DFT results

Be2F7Y in Imma by DFT (PBE) => mean atomic volume 27 Å^3/atom
F6NiRb2 in Fm-3m by r2SCAN meta-GGA => calculated band gap 2.6 eV